Ce2In [P63/mmc] / r²SCAN / electronic DOS at the Fermi energy 0.74 per eV per atom
hexagonal PrCo₄B [P6/mmm] / r²SCAN / K0 153 GPa
tetragonal NpNiAsN [P4/nmm] / r²SCAN / 4s-projected electron count per As site in the occupied bands 1.6 / barycentre of the filled part of the As 4s band referenced to the Fermi energy -11.85 eV / 4p-projected electron count per As site in the occupied bands 3.6 / barycentre of the filled part of the As 4p band referenced to the Fermi energy -4.05 eV / 2p-projected electron count per N site in the occupied bands 3.6 / barycentre of the filled part of the N 2p band referenced to the Fermi energy -3.62 eV
C14H38N4NiO10 [P-1] / r²SCAN+rVV10 / hole band mass in a direction inclined at 2° to [001] 6.0 m0
orthorhombic K₂MgZnP₂ [Ibam] / r²SCAN + SOC / SOC-induced valence-band spin splitting 0.00 meV / α (VB spin splitting) 0.00 eV Å / conduction-electron spin splitting 0.00 meV / spin-splitting parameter α of the conduction band 0.00 eV Å
orthorhombic Mg₆Pt₂In [Immm] / r²SCAN / calculated energy gap including spin-orbit interaction 0.00 eV
InS [Pnnm] / r²SCAN / band gap pressure coefficient -291 meV/GPa / calculated dE_g/d ln V 5.72 eV / calculated dE_g^dir/d ln V 0.90 eV / bulk modulus under hydrostatic loading 19.6 GPa
tetragonal CeCo₉Si₄ [I4/mcm] / r²SCAN / magnetic moment at the Ce site -0.27 μB / magnetic moment at the Si site -0.04 μB
Ni2VBO6 [Pnma] / r²SCAN+U / hole effective mass along c 3.1 m0 / a-axis hole mass mh,a 4.7 m0 / hole effective mass along the b axis 11 m0
monoclinic CsKVBr₆ [Cm] / r²SCAN+U+rVV10 / formation enthalpy -1.37 eV per atom
tetragonal La₄InTe₃ [I4/mmm] / r²SCAN+rVV10 / formation enthalpy -1.56 eV per atom
Sc4O [Pm-3m] / r²SCAN / colour parameter L* 75 / a* -1 / b* value 8 / chroma (C*ab) 8